Simulation summary

Compound	Method	Transition-state entropy at 298 K and 1 bar (relative to the separated reactants, singlet path, step 1 of 2) [J/(mol K)]	Zero-point contribution to the transition-state enthalpy (relative to the separated reactants, singlet path, step 1 of 2) [kJ/mol]
gas-phase conversion of RhCl(CO)2 to Rh(SiCl3)(CO)2 via silylation by Si2Cl6 with release of SiCl4	ωB97X-D3(BJ)	-200.1	2.8